Computed values

CCSD(T)//ωB97X-D3(BJ) gives electron-attachment-induced OH loss from gas-phase ZrF(OH) giving ZrF⁻ (remark: not checked against measurements; a ground state's spin is unsure) a thermochemical reaction threshold ΔE(0 K) of 4.61 eV.
B2GP-PLYP-D3(BJ)//ωB97X-D3(BJ) gives the gas-phase dissociative ionization e⁻ + WO(NMe2) → W(NMe2) + O⁺ + 2 e⁻ (remark: not checked against measurements) a thermochemical reaction threshold ΔE(0 K) of 21.11 eV.
PBE0-D3(BJ)//ωB97X-D3(BJ) gives the gas-phase ion-pair dissociation e⁻ + CF<sub>3</sub>CH<sub>2</sub>CF<sub>3</sub> → CF<sub>3</sub>CHCF<sub>3</sub>⁺ (rearranged) + H⁻ + e⁻ (parent molecule: 1,1,1,3,3,3-hexafluoropropane) (remark: not checked against measurements) a thermochemical reaction threshold ΔE(0 K) of 13.08 eV.
CCSD(T)//ωB97X-D3(BJ) predicts that the ionizing collision of an electron with a free RhFCl2 molecule producing RhCl2 + F⁺ + 2e (remark: not checked against measurements) has a thermochemical reaction threshold ΔE(0 K) of 20.23 eV.
r2SCAN-D4//ωB97X-D3(BJ) predicts that the reaction FeF<sub>2</sub>(CO)(g) + e⁻ → FeF(CO)(g) + F⁻(g) (remark: not checked against measurements) has a thermochemical reaction threshold ΔE(0 K) of 1.22 eV.
PBE0-D3(BJ)//ωB97X-D3(BJ) predicts that the gas-phase dissociative electron attachment e⁻ + GeH2MeCl → GeH2Cl⁻ + CH3 (remark: not checked against measurements) has a thermochemical reaction threshold ΔE(0 K) of 1.06 eV.
r2SCAN-D4//ωB97X-D3(BJ) predicts that the gas-phase ion-pair formation e⁻ + BCl3(OMe2) → BCl3⁻ + Me2O⁺ + e⁻ (remark: not checked against measurements) has a thermochemical reaction threshold ΔE(0 K) of 9.27 eV.
B2GP-PLYP-D3(BJ)//ωB97X-D3(BJ) gives the gas-phase dissociative ionization e⁻ + AlMe3(NHMe2) → AlMe3 + HNMe2⁺ + 2 e⁻ (remark: not checked against measurements) a thermochemical reaction threshold ΔE(0 K) of 9.36 eV.
ωB97M-V//ωB97X-D3(BJ) gives the gas-phase electron-impact dissociative ionization AlCl(OSiH<sub>3</sub>) + e⁻ → SiH<sub>3</sub>O⁺ (rearranged) + AlCl + 2e⁻ (remark: not checked against measurements) a thermochemical reaction threshold ΔE(0 K) of 9.60 eV.
CCSD(T)//ωB97X-D3(BJ) gives the gas-phase dissociative ionization e⁻ + S(OH) → S⁺ + OH + 2 e⁻ (remark: not checked against measurements) a thermochemical reaction threshold ΔE(0 K) of 13.45 eV.
ωB97M-V//ωB97X-D3(BJ) gives electron-impact ion-pair formation from gas-phase GeCl(NH<sub>2</sub>)<sub>2</sub> yielding GeCl(NH<sub>2</sub>)⁺ and NH<sub>2</sub>⁻ (remark: not checked against measurements) a thermochemical reaction threshold ΔE(0 K) of 10.22 eV.
ωB97M-V//ωB97X-D3(BJ) predicts that the gas-phase dissociative electron attachment e⁻ + GeH3(iBu) → GeH2(iBu) + H⁻ (remark: not checked against measurements) has a thermochemical reaction threshold ΔE(0 K) of 2.79 eV.
CCSD(T)//ωB97X-D3(BJ) predicts that the reaction AuCl(NH<sub>3</sub>)(g) + e⁻ → Au(NH<sub>3</sub>)(g) + Cl⁻(g) (remark: not checked against measurements) has a thermochemical reaction threshold ΔE(0 K) of 0.84 eV.
ωB97M-V//ωB97X-D3(BJ) predicts that the formation of the SnH(OH)2⁺/H⁻ ion pair in electron collisions with free SnH2(OH)2 molecules (remark: not checked against measurements) has a thermochemical reaction threshold ΔE(0 K) of 9.96 eV.
PBE0-D3(BJ)//ωB97X-D3(BJ) predicts that the reaction ScOCl(g) + e⁻ → ScCl(g) + O⁻(g) (remark: not checked against measurements; a ground state's spin is unsure) has a thermochemical reaction threshold ΔE(0 K) of 5.58 eV.
PBE0-D3(BJ)//ωB97X-D3(BJ) gives electron-attachment-induced OH loss from gas-phase Al(OH)<sub>3</sub> giving Al(OH)<sub>2</sub>⁻ (remark: not checked against measurements) a thermochemical reaction threshold ΔE(0 K) of 3.94 eV.
ωB97M-V//ωB97X-D3(BJ) gives the Sn(SiH<sub>3</sub>) + H⁺ + 2e⁻ channel in the electron ionization of gas-phase SnH(SiH<sub>3</sub>) (remark: not checked against measurements) a thermochemical reaction threshold ΔE(0 K) of 16.01 eV.
PBE0-D3(BJ)//ωB97X-D3(BJ) gives the gas-phase dissociative ionization e⁻ + ScCl3(OMe2) → ScCl3 + Me2O⁺ + 2 e⁻ (remark: not checked against measurements) a thermochemical reaction threshold ΔE(0 K) of 11.03 eV.
PBE0-D3(BJ)//ωB97X-D3(BJ) gives electron-attachment-induced CO loss from gas-phase AuCl(CO) giving AuCl⁻ (remark: not checked against measurements) a thermochemical reaction threshold ΔE(0 K) of 0.35 eV.
CCSD(T)//ωB97X-D3(BJ) gives the gas-phase dissociative ionization e⁻ + AlH2(nBu) → AlH(nBu) + H⁺ + 2 e⁻ (remark: not checked against measurements) a thermochemical reaction threshold ΔE(0 K) of 17.22 eV.
ωB97M-V//ωB97X-D3(BJ) predicts that the gas-phase dissociative electron attachment e⁻ + InMe(NMe2)2 → In(NMe2)2 + CH3⁻ (remark: not checked against measurements) has a thermochemical reaction threshold ΔE(0 K) of 2.68 eV.
CCSD(T)//ωB97X-D3(BJ) predicts that the gas-phase dissociative electron attachment e⁻ + InH(NEtMe) → InH + NEtMe⁻ (remark: not checked against measurements) has a thermochemical reaction threshold ΔE(0 K) of 0.48 eV.
B2GP-PLYP-D3(BJ)//ωB97X-D3(BJ) gives the gas-phase ion-pair formation e⁻ + MoCl3(OMe) → MoCl2(OMe)⁺ + Cl⁻ + e⁻ (remark: not checked against measurements) a thermochemical reaction threshold ΔE(0 K) of 7.78 eV.
B2GP-PLYP-D3(BJ)//ωB97X-D3(BJ) predicts that electron-attachment-induced SiH<sub>3</sub> loss from gas-phase Nb(SiH<sub>3</sub>)F<sub>4</sub> giving NbF<sub>4</sub>⁻ (remark: not checked against measurements) has a thermochemical reaction threshold ΔE(0 K) of 0.25 eV.